First-principles data

r²SCAN+rVV10 predicts that Ca2NiO3Br (P4/nmm) has a formation energy per atom of -2.3 eV atom⁻¹.

r2SCAN predicts that Cu₃HfTa₃O₁₂ (P2/c) has a formation energy per atom of -2.5 eV atom⁻¹.

r²SCAN+rVV10 predicts that RaTaO3 (Pm-3m) has a formation energy per atom of -3.1 eV atom⁻¹.

r2SCAN gives Au₄Al₃ (I4/mmm) a formation energy per atom of -0.3 eV atom⁻¹.

r²SCANh gives Sr₂₄MnNbW₆N₃₂ (P1) a formation energy per atom of -1.1 eV atom⁻¹.

r2SCAN gives Cs2K2Ge3Ta2SiO15 (P1) a formation energy per atom of -2.4 eV atom⁻¹.

r2SCAN predicts that Lu2Mn3O7 (Pnnm) has a formation energy per atom of -2.8 eV atom⁻¹.

r²SCAN+rVV10 gives InAl₂SbAs₂ (Cmc2₁) a formation energy per atom of -0.4 eV atom⁻¹.

r²SCAN+rVV10 predicts that Nb₂Se₃ (P-62c) has a formation energy per atom of -1.0 eV atom⁻¹.

r2SCAN gives Ti₁₀ON₁₀ (P4/mmm) a formation energy per atom of -1.9 eV atom⁻¹.

r²SCAN+U gives BaV10O15 (Cmce) a formation energy per atom of -2.6 eV atom⁻¹.

r2SCAN predicts that LaPd₃Si₂ (Imma) has a formation energy per atom of -0.8 eV atom⁻¹.